Computed values

According to rev-vdW-DF2, tetragonal UCo₅Si₃ in P4/mmm (remark: doubtful: it includes the strain energy of another functional's geometry) has a formation energy of -0.4 eV/atom.
According to LDA, tetragonal RuBi₄I₂ in I4/m (remark: doubtful: it includes the strain energy of another functional's geometry) has a formation energy of -0.3 eV/atom.
According to PBEsol, cubic cuprous phosphide in Pm3̄m has a formation energy of 0.4 eV/atom. Experimentally, Cu3P (P63cm) has a formation enthalpy of -151.5 kJ/mol (298 K).
At the r2SCAN level, rhombohedral Hf₂Al₂NbN₅ in R3̄m shows a formation energy of -1.4 eV/atom.